Computed values

When a perovskite cell of 8 SrTiO3 units with co-substitution of 4 Sr by Na and 4 Ti by Ta (one quasi-random cell, stress-free, space group P1) is calculated with r²SCAN+rVV10 (remark: not checked against measurements), the normalised weight w_O at the valence band edge is 0.97, the normalized projection of the CBM onto Ti atoms is 0.55 and the normalized projection of the CBM onto Ta atoms is 0.39.

When a Zn atom (bonded to 4 O; 3.91 Å from the defect) at an O vacancy holding one H (charge +1; as H on metal; the missing O was bonded to 3 In; nearest metals In at 2.0 Å, In at 2.3 Å, In at 3.4 Å, In at 3.6 Å and In at 3.8 Å) in amorphous indium zinc oxide with an atomic In:Zn ratio of 2:1 is calculated with r2SCAN meta-GGA (remark: not checked against measurements; a learned potential made the glass; without the cell's charged background, about 0.2 eV higher per unit of positive charge; with the core hole its sign may differ), the Zn 1s binding energy shift without final-state effects, relative to the Zn average in the defect-free film is 0.00 eV and the Zn 1s binding energy shift in the initial-state approximation, relative to the same atom without the defect is 0.01 eV.

When gaseous Bi(OH) (name: hydroxobismuth) is calculated with binary-encounter-Bethe (BEB) theory on G0W0 levels//ωB97X-D3(BJ) (remark: this method missed its lab check), the maximum total electron ionization cross section σ_max is 7.17 Å².

We ran r2SCAN meta-GGA on nitrogen diffusion in bulk body-centered cubic tungsten (remark: this method missed its lab check) and found that its Em of interstitial N is 0.82 eV.

When Ge–H bond scission by NH2O⁻(aq) in the GeH2(GeH3)-H cluster model of germanium (3 further explicit waters, etchant at 1 mol/L, an alternative to the lowest path found, associative path) is calculated with r²SCAN-D4/SMD//B3LYP-D4 (remark: this method missed its lab check; ωB97M-V's barriers for Ge and SiGe are far above those from measured etch rates), the Δ‡G at 25 °C (greatest increase from the reactants or any preceding local minimum) is 111.6 kJ/mol.

When the gas-phase ligand exchange AlH(CH3CH(CH3)O)(CH3) + AlH3 → AlH2(CH3CH(CH3)O) + AlH2(CH3) is calculated with ωB97X-D3(BJ), the entropy of reaction at 298 K and 1 bar is 22.0 J/(mol K) and the reaction zero-point energy change ΔE_ZPE is 1.6 kJ/mol.

We ran r²SCAN+rVV10 on an individual Na atom on the (100) surface of Rh (remark: the program warned about an electronic state) and found that its minimum adatom–Rh distance in the ground-state adsorption geometry is 3.04 angstrom, its had at the global-minimum site (zero at the clean surface's outermost atom) is 2.37 angstrom, its net atomic charge from Bader analysis at the most stable site is 0.84 e and its magnitude of the Hirshfeld atomic spin population N↑ − N↓ of the adatom at the minimum-energy site is 0.00 μ_B.

When a gas-phase ligand-exchange intermediate (reactants Mo(CH2CHCH2)4 + AlH3, products MoH(CH2CHCH2)3 + AlH2(CH2CHCH2)) (singlet, with both the old and the new bonds) is calculated with PW6B95-D3(BJ)//ωB97X-D3(BJ) (remark: not checked against measurements), the H − H(separated reactants) at 298 K is -73.7 kJ/mol.

We ran r2SCAN meta-GGA on an ordered alloy with As on 1 of 8 P sites in InP (F-43m) (neutral In8P7As cell of symmetry F-43m, in tension along [111], other stresses relaxed) and found that its Cauchy stress at 15% tensile strain is 12.1 GPa, its Cauchy stress at 16.4% tensile strain is 12.2 GPa, its Cauchy stress at 17.5% tensile strain is 12.2 GPa, its Cauchy stress at 18.8% tensile strain is 11.8 GPa and its Cauchy stress at 20% tensile strain is 11.1 GPa.

We ran r2SCAN meta-GGA on the complex formed by Zn replacing Ga and Be replacing Ga in β-Ga2O3 (in its lowest form at each charge) (remark: the supercell may bias an open shell's anisotropy; not checked against measurements) and found that its gradient of formation energy against tensile biaxial strain, (001) plane, charge -1, p-type limit (EF at VBM) is 61 meV/% and its strain derivative of the defect formation energy under uniaxial tension along [100], charge state -1, Fermi level at the VBM is -1 meV/%.

We ran HSE06 on r²SCAN+rVV10 geometries on Pbcn-phase HfO2 with Pr substituting 6.25% of the cations, compensated by O vacancies at 1.56% of O sites (stress-free, one quasi-random Hf30Pr2O63 cell) (remark: not checked against measurements) and found that its energy referenced to the polar Pca21 structure is 22.3 meV per formula unit.

We ran r²SCAN ΔSCF on r²SCAN+rVV10 geometries on a surface O atom (bonded to 2 H and Ti; donating an H bond to O; 0.4 Å above the adsorbate-free surface's top heavy atom) beside reacted MeSO3H (split into CH3O3S (on Ti) and H (on O)) on hydroxylated anatase TiO2(001) at a terminal OH coverage of 4.7 nm⁻² (coverage 0.78 per nm²) (remark: its lab check passed, but had no case like this; the real surface's full reconstruction is left out; other products may be lower) and found that its binding energy Eb of the oxygen 1s level with respect to the vacuum level of the surface without adsorbates (calibrated to one measured line) is 539.26 eV, its O 1s chemical shift referenced to the substrate's own O 1s line is 3.61 eV, its initial-state contribution to the substrate-referenced oxygen 1s binding-energy shift is 1.26 eV and its relaxation contribution to the O 1s chemical shift with respect to the substrate peak is 2.35 eV.